Simulation summary

[RPBE on r2SCAN+rVV10 geometries] isolated Sc atom on defective free-standing ML 1T-PtS2 (one V_S, upper S sublayer) (remark: not checked against measurements; at its deepest site the atom has taken the place of one Pt, which it pushed off; a lower state that displaces an atom of the sheet isn't counted): activation energy for penetration of the sheet from its lowest-energy site = 2.24 eV